Calculated properties

- L12 Pt3Ag (Pm-3m), +0.8% uniaxial strain along [001]: EAM (force field) energy relative to the unstrained cell 0.385 meV/atom, uniaxial stress, positive in tension 1.019 GPa
- Ba2ZnTe2F2 (P-4m2), under +3.38% shear between [001] and [100]: SevenNet-0 (machine-learned potential) energy relative to the unstrained cell 1.946 meV/atom, shear stress 0.669 GPa
- Sc6WO12 (R-3), under +3.6% shear between [1-100] and [0001]: PBEsol energy relative to the unstrained cell 4.319 meV/atom, shear stress 3.441 GPa
- rhombohedral perovskite potassium metaniobate, +2.4% (11-20) biaxial strain: PET-OMat-S+D3(BJ) (machine-learned potential) energy relative to the unstrained cell 9.785 meV/atom, mean in-plane stress, positive in tension 4.623 GPa
- BaScLiSSe2 (Cmcm), +2% biaxial strain in the (100) plane, other dimensions held: PBEsol energy relative to the unstrained cell 6.926 meV/atom, mean in-plane stress, positive in tension 2.347 GPa
- CsCl-type nickel monoaluminide, under +4.5% shear between [110] and [001]: EAM (force field) energy relative to the unstrained cell 8.749 meV/atom, shear stress 5.486 GPa
- Na2InGaH4 (Amm2), uniaxially strained by +1.6% along [001]: PBEsol energy relative to the unstrained cell 0.453 meV/atom, uniaxial stress, positive in tension 0.572 GPa
- CsTiO6Cl (P312), +2.4% biaxial strain in (0001), no Poisson relaxation: r2SCAN-L energy relative to the unstrained cell 11.41 meV/atom, mean in-plane stress, positive in tension 5.227 GPa
- PtS2 (platinum disulphide) (R-3m), -1.2% (0001) biaxial strain: r2SCAN+D3(BJ) energy relative to the unstrained cell 3.911 meV/atom, mean in-plane stress, positive in tension -2.719 GPa
- Ge3Si5 (P-4m2), +3.6% (110) biaxial strain: PBEsol energy relative to the unstrained cell 24.30 meV/atom, mean in-plane stress, positive in tension 4.803 GPa
- InGa4P5 (R3m), -2% uniaxial strain along [0001]: r²SCAN energy relative to the unstrained cell 4.309 meV/atom, uniaxial stress, positive in tension -3.236 GPa
- molybdic anhydride-II (P21/m), uniaxial ε_[001] = +1.5%, ε⊥ = 0: r2SCAN+rVV10 energy relative to the unstrained cell 0.389 meV/atom, uniaxial stress, positive in tension 0.623 GPa
- BaGeAs2O8 (C2/m), -3% (001) biaxial strain: PBEsol energy relative to the unstrained cell 14.59 meV/atom, mean in-plane stress, positive in tension -5.796 GPa
- zinc-blende magnesium selenide, -1.5% (001) biaxial strain: PET-OMat-S (machine-learned potential) energy relative to the unstrained cell 1.706 meV/atom, mean in-plane stress, positive in tension -0.682 GPa
- ScAlN2 (R3m), -1% (11-20) biaxial strain: CHGNet 0.3.0 (machine-learned potential) energy relative to the unstrained cell 1.840 meV/atom, mean in-plane stress, positive in tension -2.191 GPa
- Sr2AlNbO6 (strontium aluminum niobate) (I4/m), uniaxial ε_[110] = +2.4%, ε⊥ = 0: PBEsol energy relative to the unstrained cell 5.918 meV/atom, uniaxial stress, positive in tension 6.482 GPa
- zinc-blende beryllium monosulfide, +1% (110) biaxial strain: PET-MAD-S 1.6 (machine-learned potential) energy relative to the unstrained cell 2.043 meV/atom, mean in-plane stress, positive in tension 2.193 GPa
- Mg2V2O7 (C2/m), -1.5% biaxial strain in the (100) plane, other dimensions held: r²SCAN energy relative to the unstrained cell 4.702 meV/atom, mean in-plane stress, positive in tension -4.287 GPa
- SnC (P3m1), +2.4% biaxial strain in the (0001) plane, other dimensions held: r²SCAN energy relative to the unstrained cell 19.44 meV/atom, mean in-plane stress, positive in tension 7.628 GPa
- 4H-germanium (P63/mmc), +2.4% (11-20) biaxial strain: PBEsol energy relative to the unstrained cell 12.31 meV/atom, mean in-plane stress, positive in tension 3.484 GPa
- AcZn2PN4 (I-42m), +2.25% biaxial strain in (100), no Poisson relaxation: r2SCAN+rVV10 energy relative to the unstrained cell 13.18 meV/atom, mean in-plane stress, positive in tension 7.137 GPa
- alpha-PbO2-type titanium(IV) oxide, under +1.8% shear between [001] and [100]: CHGNet 0.3.0 (machine-learned potential) energy relative to the unstrained cell 1.008 meV/atom, shear stress 1.672 GPa
- Mg5S3SeTe (Imm2), +6.75% shear strain between [100] and [010]: r²SCAN energy relative to the unstrained cell 4.424 meV/atom, shear stress 0.834 GPa
- HfTiGe4 (Amm2), +2.4% biaxial strain in (001), no Poisson relaxation: PET-OMat-S (machine-learned potential) energy relative to the unstrained cell 15.38 meV/atom, mean in-plane stress, positive in tension 5.647 GPa